Relaxed structures from a DFT study of Ga on Al's site next to Ge on Al's site in Al2O3 (R-3c)

They can include metastable forms, forms that only their symmetry keeps from distorting, and reference structures, such as a clean host or a free molecule. Many lattices were held, and may come from another functional. Learned potentials proposed many of the starting structures, and made any amorphous part.

A supercell with the defect (74 Al, 1 Ga, 1 Ge and 114 O atoms, charge -1), relaxed in r2SCAN:
190
Lattice="4.7596 10.9917 -4.3321 7.1393 -9.6178 -4.3321 -11.8989 -1.374 -4.3321" pbc="T T T"
Al -0.012 -0.014 -11.073
Al 0 -2.751 -10.593
Al -2.378 1.375 -10.591
Al 2.331 1.351 -10.602
O -3.112 -5.379 -9.754
O -0.921 -4.114 -9.76
O -0.742 -1.273 -9.754
O 1.418 -0.028 -9.757
O 6.218 -0.009 -9.751
O 3.879 0.971 -9.785
O 1.642 2.863 -9.751
O -3.109 -2.86 -9.749
O 1.648 -2.871 -9.748
O 4.038 -1.375 -9.73
O -3.284 -0.009 -9.746
O -0.733 1.262 -9.747
O -3.107 2.862 -9.744
O -0.933 4.122 -9.747
O -3.106 5.386 -9.745
Ge 4.759 2.749 -9.168
Al -4.753 -5.489 -8.903
Al -0.014 -5.492 -8.907
Al -2.381 -1.375 -8.906
Al 2.383 -1.383 -8.912
Al 7.139 -1.376 -8.904
Al -0.001 2.749 -8.904
Al -4.757 2.754 -8.9
Al -2.389 6.872 -8.903
Al -4.754 -8.24 -8.424
Al -2.389 -4.107 -8.439
Al 2.381 -4.128 -8.424
Al -4.757 0 -8.416
Al -0.005 -0.005 -8.43
Al 4.748 -0.026 -8.415
Al 9.526 -0.002 -8.43
Al -2.381 4.12 -8.424
Al 2.362 4.145 -8.415
Al -4.768 8.228 -8.439
O -3.845 -9.625 -7.584
O -6.391 -8.353 -7.57
O -1.649 -8.353 -7.551
O 0.73 -6.762 -7.551
O -4.038 -6.748 -7.586
O -6.221 -5.492 -7.579
O -1.471 -5.466 -7.633
O 3.314 -5.495 -7.586
O -4.041 -4.219 -7.592
O 0.726 -4.223 -7.584
O 5.494 -4.232 -7.579
O 3.101 -2.653 -7.57
O -6.414 -2.636 -7.575
O -1.656 -2.629 -7.586
O 7.871 -2.641 -7.582
O -3.836 -1.371 -7.575
O 0.914 -1.379 -7.588
O 5.688 -1.398 -7.578
O 10.441 -1.375 -7.587
O -6.412 -0.111 -7.573
O -1.651 -0.111 -7.587
O 3.092 -0.137 -7.566
O 7.885 -0.124 -7.578
O -4.026 1.484 -7.569
O 0.71 1.478 -7.579
O 10.257 1.481 -7.588
O -6.217 2.746 -7.573
O -1.463 2.748 -7.582
O 8.092 2.746 -7.566
O -4.029 4.007 -7.575
O 0.705 4.017 -7.578
O -6.413 5.607 -7.575
O -1.652 5.602 -7.579
O 3.095 5.635 -7.566
O -3.845 6.853 -7.592
O 0.911 6.885 -7.57
O -6.415 8.124 -7.587
O -1.656 8.121 -7.586
O -4.049 9.703 -7.634
O 5.53 1.354 -7.51
O 3.169 2.777 -7.511
O 5.58 4.111 -7.512
Al -7.136 -6.873 -6.737
Al 2.435 -6.874 -6.742
Al -2.403 -6.82 -6.742
Al -4.762 -2.741 -6.738
Al -0.006 -2.73 -6.741
Al 4.755 -2.749 -6.738
Al 9.52 -2.745 -6.744
Al -7.139 1.374 -6.731
Al -2.377 1.372 -6.744
Al 2.355 1.363 -6.728
Al 7.162 1.358 -6.728
Al -4.764 5.49 -6.739
Al 0.001 5.5 -6.737
Al 4.762 5.522 -6.728
Al -2.411 9.573 -6.742
Al 2.424 -9.648 -6.27
Al -4.795 -5.479 -6.255
Al 4.793 -5.473 -6.255
Al 0.005 -5.442 -6.27
Al -7.144 -1.374 -6.253
Al -2.382 -1.372 -6.261
Al 2.38 -1.376 -6.258
Al 7.136 -1.378 -6.256
Al -4.757 2.744 -6.253
Ga 4.761 2.747 -6.303
Al -9.517 2.752 -6.253
Al -0.002 2.753 -6.256
Al -2.377 6.83 -6.255
Al 2.378 6.871 -6.258
Al 7.145 6.869 -6.256
O 1.979 -8.116 -5.453
O -1.098 -6.594 -5.453
O 4.075 -9.749 -5.425
O 6.422 -8.13 -5.416
O 3.932 -6.808 -5.398
O -3.208 -5.557 -5.398
O 1.659 -5.601 -5.419
O 6.437 -5.598 -5.418
O -5.51 -3.992 -5.419
O -0.733 -3.962 -5.425
O 4.037 -4.001 -5.415
O -8.065 -2.754 -5.422
O 6.218 -2.751 -5.412
O -3.31 -2.739 -5.416
O 1.46 -2.744 -5.416
O -10.255 -1.489 -5.427
O -5.493 -1.474 -5.408
O -0.732 -1.469 -5.422
O 4.033 -1.488 -5.411
O -7.865 0.113 -5.408
O -3.103 0.107 -5.428
O 1.634 0.101 -5.414
O 6.431 0.089 -5.378
O 3.797 1.328 -5.385
O -10.429 1.372 -5.408
O -5.684 1.376 -5.407
O -0.922 1.374 -5.418
O -7.868 2.634 -5.407
O -3.101 2.637 -5.422
O 1.622 2.63 -5.379
O 6.471 2.624 -5.385
O -5.496 4.224 -5.408
O -0.732 4.234 -5.412
O 4.012 4.291 -5.386
O -3.306 5.468 -5.419
O 1.455 5.495 -5.411
O 6.227 5.523 -5.379
O -0.723 6.749 -5.416
O 4.03 6.778 -5.414
O 1.654 8.352 -5.415
O 6.411 8.355 -5.418
O 3.853 9.612 -5.422
Al 4.767 -8.236 -4.58
Al -2.39 -4.12 -4.58
Al 2.382 -4.121 -4.572
Al -9.515 -0.014 -4.575
Al -4.749 0.011 -4.575
Al 0 0.001 -4.574
Al 4.764 -0.005 -4.568
Al -2.377 4.113 -4.571
Al 2.373 4.12 -4.568
Al 4.761 8.243 -4.574
Al 2.409 -6.866 -4.083
Al -4.766 -2.745 -4.092
Al -0.001 -2.741 -4.098
Al 4.758 -2.745 -4.092
Al -7.139 1.374 -4.069
Al -2.362 1.374 -4.107
Al 2.379 1.372 -4.084
Al 0.003 5.496 -4.092
Al 4.758 5.498 -4.084
O -1.651 -2.849 -3.256
O -4.021 -1.265 -3.252
O 0.729 -1.262 -3.255
O -1.448 0 -3.254
O -3.998 1.26 -3.301
O -1.633 2.862 -3.26
O 3.127 -5.367 -3.246
O 0.925 -4.102 -3.246
O 3.111 -2.854 -3.25
O -6.221 0.001 -3.219
O 3.298 -0.003 -3.236
O 0.731 1.26 -3.243
O 3.11 2.86 -3.241
O 0.924 4.125 -3.243
O 3.108 5.389 -3.237
Al -2.361 -1.378 -2.409
Al 2.377 -1.375 -2.412
Al 0.008 2.747 -2.406
Al 0.003 0.001 -1.929
